DFT results

## CoSrN (P4_2/mmc)
r2SCAN results
ΔE_f: -0.58 eV per atom

## Ti3InN2 (P6_3/mmc)
r2SCAN results
ΔE_f: -1.45 eV per atom